Simulation summary

[PBE] Mg9ZnCd2O12 (C2/m): CBM effective mass = 0.33 m₀